Calculated properties

According to DD-RSH-CAM, Ge_S in chalcopyrite silver aluminum disulfide (I-42d, No. 122) (1/16 substitution) has a calculated energy of the lowest unoccupied state relative to the highest occupied state of 1.576 eV. According to LDA (VWN), Sb_Sn (next to 6 Te) in PbSn4STe4 (I4/mmm, No. 139) (dopant: Sb, 25%) has a calculated energy of the lowest unoccupied state relative to the highest occupied state of 0.000 eV. At the r²SCAN level, In7GaAsSb7 (Cm, No. 8) shows a calculated energy of the lowest unoccupied state relative to the highest occupied state of 0.000 eV. At the rVV10 level, Co_Sb in SnSb2Te4 (R-3m, No. 166) (1/8 substitution) shows a calculated energy of the lowest unoccupied state relative to the highest occupied state of 0.017 eV. According to HSE, a neutral P vacancy (site 6 of 6) in In3AlNP3 (Cm) (48-atom cell) has a calculated energy of the lowest unoccupied state relative to the highest occupied state of 0.000 eV. According to HSE06+D3(BJ), a neutral Ga-on-Se antisite (site 1 of 2) in Ga3AlSe2S2 (P3m1) (32-atom cell) (remark: doubtful: the moment doesn't fit the electron count, so bands are partly filled on this k-mesh) has a calculated energy of the lowest unoccupied state relative to the highest occupied state of 0.000 eV, a net spin magnetization integrated over the cell of 1.5 μB and a largest on-site spin moment of 0.262 μB. According to WC, Cl substituting for B in BaB6 (Pm-3m) (8.33% Cl) has a calculated energy of the lowest unoccupied state relative to the highest occupied state of 0.000 eV. At the GGA-PBEsol level, Br_Te (3-fold site) in AsTe2 (C2/m, No. 12) (1/24 substitution) shows a calculated energy of the lowest unoccupied state relative to the highest occupied state of 0.000 eV. According to HSE, Y_Nb in B-niobia (C2/c, No. 15) (dopant: Y, 25%) has a calculated energy of the lowest unoccupied state relative to the highest occupied state of 2.162 eV, a net spin magnetization integrated over the cell of 2 μB and a largest on-site spin moment of 0.760 μB. At the GGA-PBEsol level, V substituting for Zr (site 2 of 2) in Y4Zr3O12 (P-1) (1 in 6) shows a calculated energy of the lowest unoccupied state relative to the highest occupied state of 0.233 eV. According to r²SCAN+rVV10, YPd3Se4 (Pm-3n) has a calculated energy of the lowest unoccupied state relative to the highest occupied state of 0.000 eV. At the GGA-PBEsol level, Bi_Ta in thoreaulite (Ta2SnO6) (1/8 substitution) shows a calculated energy of the lowest unoccupied state relative to the highest occupied state of 0.301 eV. At the DD-PBE0 level, Bi_S (site 1 of 2) in SrCa5S6 (strontium calcium sulfide) (C2/m, No. 12) (1/18 substitution) shows a calculated energy of the lowest unoccupied state relative to the highest occupied state of 1.239 eV, a net spin magnetization integrated over the cell of 1 μB and a largest on-site spin moment of 0.372 μB. According to AM05, Se_C (site 4 of 4) in 8H-carborundum (dopant: Se, 3.12%) has a calculated energy of the lowest unoccupied state relative to the highest occupied state of 0.000 eV. At the HSE level, Cd_Sb (site 2 of 2) in CaSb (calcium antimonide) (P-62m, No. 189) (1/18 substitution) shows a calculated energy of the lowest unoccupied state relative to the highest occupied state of 0.000 eV. At the HSE level, I_Se (site 3 of 3) in W3MoSe3Te5 (Cm, No. 8) (1/6 substitution) shows a calculated energy of the lowest unoccupied state relative to the highest occupied state of 0.000 eV.